formula & space group & case & theory & result & observed \\
\hline
Zr4AuIn3 & P4/mmm & - & r2SCAN & N(E) within ~0.2 eV of E_F 0.595 states/eV per atom & - \\
fluorite-type PtSn2 & - & -2.4% biaxial strain parallel to (110) & SCAN & N(E) within ~0.2 eV of E_F 0.304 states/eV per atom; mean magnitude of the group velocity on the Fermi surface 8.653 10⁵ m/s & - \\
TlGe2Sb & I-42d & - & MS2 & N(E) within ~0.2 eV of E_F 0.103 states/eV per atom & - \\
Sr2MnO3 & Immm & -1% uniaxial strain along [010] & PBEsol & N(E) within ~0.2 eV of E_F 0.184 states/eV per atom; spin polarization ratio near the Fermi energy -24.73 %; maximum local spin moment 2.696 Bohr magnetons; E_strained − E_unstrained 0.967 meV/atom; uniaxial stress (tension positive) -2.199 GPa & - \\
InCu & P6_3/mmc & P = 20 GPa & AM05 & N(E) within ~0.2 eV of E_F 0.394 states/eV per atom; mean magnitude of the group velocity on the Fermi surface 10.97 10⁵ m/s & - \\
LaPtSn & P-6m2 & -3.6% biaxial strain parallel to (11-20) & WC & N(E) within ~0.2 eV of E_F 0.471 states/eV per atom; mean magnitude of the group velocity on the Fermi surface 4.483 10⁵ m/s & - \\
AuAg2Zn & P4/mmm & - & optB88-vdW & N(E) within ~0.2 eV of E_F 0.291 states/eV per atom; mean magnitude of the group velocity on the Fermi surface 10.87 10⁵ m/s & - \\
RuCo2Ag & P3m1 & - & PBEsol+SOC & N(E) within ~0.2 eV of E_F 0.981 states/eV per atom; maximum local spin moment 1.708 Bohr magnetons; magnitude of the largest atomic orbital magnetic moment 0.104 Bohr magnetons & - \\
ZrNi2Cu & I4/mmm & - & HSE06 & N(E) within ~0.2 eV of E_F 0.318 states/eV per atom; mean magnitude of the group velocity on the Fermi surface 5.851 10⁵ m/s & - \\
YZrCu2Ga2 & P-6m2 & - & LDA & N(E) within ~0.2 eV of E_F 0.808 states/eV per atom & - \\
TiNb2Ru3 & P4/mmm & - & HSE06 & N(E) within ~0.2 eV of E_F 0.726 states/eV per atom & - \\
AgCuSb & F-43m & -3% biaxial strain parallel to (001) & BEEF-vdW & N(E) within ~0.2 eV of E_F 0.368 states/eV per atom; mean magnitude of the group velocity on the Fermi surface 9.004 10⁵ m/s; average of the two in-plane principal stresses (tension taken as positive) -2.167 GPa & - \\
ZrPt2S2Se4 & P3m1 & shear strain of +3% between the [11-20] and [1-100] directions & HSE06+D3(BJ) & N(E) within ~0.2 eV of E_F 0.101 states/eV per atom; E_strained − E_unstrained 3.658 meV/atom; σ_shear 1.979 GPa & - \\
Cd2Zn3Al & R-3m & same cell size and shape as Mg2Zn3Al & PBEsol & N(E) within ~0.2 eV of E_F 0.338 states/eV per atom; direction-averaged Drude plasma frequency 8.639 eV; ħω_p,ab 8.595 eV; c-axis unscreened plasma energy 8.727 eV; orientationally averaged ρλ figure of merit 7.813 10⁻¹⁶ Ω m²; resistivity–mean free path product in the basal plane 7.895 10⁻¹⁶ Ω m² & - \\
B20 MnSi & P213 & - & HSE06 & N(E) within ~0.2 eV of E_F 0.320 states/eV per atom; spin polarization ratio near the Fermi energy -27.64 %; maximum local spin moment 3.054 Bohr magnetons & ordered moment = 0.4 μB (B20, for Mn, approximate, low-temperature helical phase) \\
NbRu2Ni & P4/mmm & - & r²SCAN+rVV10 & N(E) within ~0.2 eV of E_F 0.791 states/eV per atom; mean magnitude of the group velocity on the Fermi surface 4.455 10⁵ m/s & - \\